Simulation summary

Q: What does r2SCAN+U give for NiHf(BO3)2 (R-3)?
A: The density is 6.09 g/cm³ and the energy above competing phases is 0 meV/atom.

Q: What does DFT (r2SCAN) give for Ba3BeO3(O2) (Pmma, No. 51)?
A: The density is 5.33 g/cm³, the energy above competing phases is 134 meV/atom and the cohesive energy is 5.16 eV/atom.

Task: estimate the DFT (r2SCAN) result for NiSb23O33(OH)3·H2O (P1, No. 1).
Answer: density 5.41 g/cm³, energy above competing phases 34 meV/atom and cohesive energy 4.01 eV/atom

Task: estimate the DFT (r2SCAN) result for WB2 (Pmmn, No. 59).
Answer: density 11.94 g/cm³, energy above competing phases 13 meV/atom, cohesive energy 7.14 eV/atom and states at Fermi level 0.14 per eV per atom
When WB2 (phase not stated) is measured, the density is 13 g/cm³.

Q: What does DFT (r2SCAN) give for Ni12Zn4C3 (Im-3m, No. 229)?
A: The density is 8.35 g/cm³, the energy above competing phases is 76 meV/atom, the cohesive energy is 4.54 eV/atom and the states at Fermi level is 0.54 per eV per atom.

Task: estimate the DFT (r2SCAN) result for MgW2N4 (Pnnm, No. 58).
Answer: density 9.47 g/cm³, energy above competing phases 230 meV/atom, cohesive energy 5.84 eV/atom and states at Fermi level 0.46 per eV per atom

Q: What does DFT (r2SCAN) give for hexagonal close-packed Pt?
A: The density is 21.02 g/cm³, the energy above competing phases is 62 meV/atom, the cohesive energy is 5.62 eV/atom and the states at Fermi level is 1.56 per eV per atom.
Experimentally, Pt (Fm-3m) has a density of 21.45 g/cm³ (pure) and a cohesive energy of 565.3 kJ/mol, or 5.859 eV per atom (atomisation enthalpy).

Task: estimate the rev-vdW-DF2 result for Pt3(NH3)2(As2)3 (P21/c).
Answer: density 7.75 g/cm³

Q: What does DFT (r2SCAN) give for Li3Zn4SbS8 (P-4)?
A: The density is 3.34 g/cm³, the energy above competing phases is 49 meV/atom and the cohesive energy is 3.24 eV/atom.

Q: What does DFT (r2SCAN) give for Zn24S23 (Cm) (no spin)?
A: The density is 4.16 g/cm³ and the cohesive energy is 3.12 eV/atom.

Q: What does DFT (PBEsol) give for V6CN (P-1, No. 2)?
A: The density is 6.11 g/cm³, the energy above competing phases is 65 meV/atom and the states at Fermi level is 0.72 per eV per atom.

Q: What does DFT (r2SCAN) give for Sc2Pt5Al (Pbam, No. 55)?
A: The density is 14.34 g/cm³, the energy above competing phases is 3 meV/atom, the cohesive energy is 6.21 eV/atom and the states at Fermi level is 0.58 per eV per atom.

Q: What does DFT (r2SCAN) give for Nb3Cu2Pb2 (P4/mmm)?
A: The density is 9.46 g/cm³, the energy above competing phases is 110 meV/atom, the cohesive energy is 4.58 eV/atom and the states at Fermi level is 0.55 per eV per atom.

Q: What does DFT (r2SCAN) give for TlZr3Te2 (P4/mmm)?
A: The density is 7.66 g/cm³, the energy above competing phases is 102 meV/atom, the cohesive energy is 4.59 eV/atom and the states at Fermi level is 0.74 per eV per atom.

Q: What does DFT (r2SCAN) give for CsBa2Mo2ReO12 (C2/c, No. 15)?
A: The density is 5.01 g/cm³, the energy above competing phases is 16 meV/atom and the cohesive energy is 5.71 eV/atom.

Task: estimate the DFT (r2SCAN) result for RbHfO3 (Pm-3m, No. 221).
Answer: density 7.03 g/cm³, energy above competing phases 162 meV/atom, cohesive energy 5.77 eV/atom and states at Fermi level 0.55 per eV per atom